DFT-PBEsol gives tetragonal Au4Zn4Ge in I4/mmm an elastic constant C33 of 138.1 GPa, an elastic constant C44 of 6.25 GPa and a Poisson's ratio (Hill average) of 0.468. DFT-r2SCAN predicts that tetragonal LaScSb in I4/mmm has a density of states within about 0.2 eV of the Fermi level of 1.308 states/eV per atom. DFT-PBEsol predicts that monoclinic LaIn2BiSe4 in P2/m (under biaxial strain of -1.2% in the (010) plane) has an energy relative to the unstrained cell of 1.589 meV/atom and a mean in-plane stress, positive in tension of -0.774 GPa. DFT (LDA) gives tetragonal TaHf6 in I4/mmm a computed band gap of 0.00 eV. r²SCAN+rVV10 gives rhombohedral TiPt2S3Se3 in R3 a formation energy of -0.74 eV/atom. PBEsol+DMFT predicts that triclinic C12H12Br2Cl2CuN2 in P-1 (+3% biaxial strain in (001), no Poisson relaxation) has a largest lasting moment of a d shell in the paramagnet of 0.209 μB and a largest instantaneous moment of a d shell of 0.493 μB. DFT-HSE06 gives tetragonal CaNiSn in P4/nmm a density of states within about 0.2 eV of the Fermi level of 0.508 states/eV per atom. rVV10 gives monoclinic HfVPt2Se8 in P2/m (ISPIN = 1) a volume of 23.0 Å³/atom. MS-PBEl gives Sb2GaP2As in Immm (at 10 GPa) a density of states within about 0.2 eV of the Fermi level of 0.371 states/eV per atom. MACE-MPA-0 (machine-learned potential) gives orthorhombic ScTi2As in Cmcm a formation energy of -0.66 eV/atom. DFT-HSE06 gives monoclinic Co4PdMn in Cm a net magnetic moment of 1.93 μB/atom. PET-OMat-S (machine-learned potential) gives orthorhombic Fe3Pt4Ga in Pmmm a bulk modulus of 194 GPa. DFT-PBEsol gives cubic BaSrZr2O6 in Fm-3m (remark: doubtful: the cells may differ in a second way, such as a distortion that only some of them made, so their differences needn't come from the stated change) an energy relative to the Amm2 order of 3.164 meV/atom. WC predicts that orthorhombic Y4Co3Zn in Pmm2 has a net magnetic moment of 0.14 μB/atom. DFT-PBEsol predicts that rhombohedral CrTi2HfN4 in R3m (under 8 GPa) has a net magnetic moment of 0.25 μB/atom. LAK predicts that rhombohedral Ti2V2C3 in R3m (+2% biaxial strain in (0001), no Poisson relaxation) has a density of states within about 0.2 eV of the Fermi level of 0.375 states/eV per atom. WC gives tetragonal CuAuLi8 in I4_1/a a density of states within about 0.4 eV of the Fermi level of 0.369 states/eV per atom. r²SCAN+rVV10 gives tetragonal CaRuPtSi2 in I-4m2 a computed band gap of 0.00 eV. rev-vdW-DF2 gives hexagonal ZrTe2 in P6_3mc a computed band gap of 0.00 eV. DFT-r2SCAN predicts that tetragonal CaV2In4 in I4/mmm (remark: not the ground state) has a formation energy of -0.15 eV/atom. DFT-r2SCAN gives tetragonal PdCu2Ag in P4/mmm a bulk modulus of 151 GPa. DFT-PBEsol predicts that monoclinic MgLaPt in C2/m (under 2 GPa) has a volume of 23.5 Å³/atom. TM predicts that La2Mo2C3 in C2/m (+3% biaxial strain in the (100) plane) has a computed band gap of 0.00 eV. PET-OMat-S (machine-learned potential) gives a 2D sheet of PbI2 (in-plane strain: +1%, biaxial) an energy relative to the unstrained cell of 0.687 meV/atom and a mean in-plane stress, positive in tension of 0.172 N/m. DFT-HSE06 predicts that hexagonal Ti2AgAl3 in P6_3/mmc has a density of states within about 0.4 eV of the Fermi level of 0.354 states/eV per atom, a spin polarisation near the Fermi level of -36.20 % and a largest spin moment on one atom of 0.719 μB. DFT-r2SCAN predicts that tetragonal NaHgPS4 in I-4 has a hole mass (harmonic mean over directions) of 1.575 m_e. rev-vdW-DF2 predicts that triclinic TiSOCl6 in P-1 (under 1 GPa) has a computed smallest direct gap of 2.320 eV. r²SCAN+rVV10 gives FeC4O4 in Ibam (+2% uniaxial strain along [100]) a lattice constant a of 6.747 Å, a lattice constant c of 5.420 Å, a density of 2.251 g/cm³, a mean distance to the nearest neighbour of 1.223 Å, a shortest distance from O to its first shell of neighbours of 1.151 Å and a longest distance from O to its first shell of neighbours of 1.152 Å. B3LYP gives In2B3N5 in I-4m2 a computed smallest direct gap of 2.114 eV. DFT-r2SCAN predicts that orthorhombic Sc4Bi3Se in Cmmm (Cmmm ordering) has a lattice constant a of 8.342 Å, a lattice constant b of 11.77 Å, a lattice constant c of 4.158 Å, a density of 7.203 g/cm³ and a mean distance to the nearest neighbour of 2.909 Å. DFT-PBEsol predicts that CuBiTe in C2/c has a volume of 24.3 Å³/atom. SOGGA gives Ni5AgCu4In2 in Cm (remark: doubtful: it includes the strain energy of another functional's geometry) a formation energy of 0.02 eV/atom.